compound; space group; functional; calculated direct band gap [eV]
AlB2O12P3; C2, monoclinic; hybrid DFT (HSE06); 8.66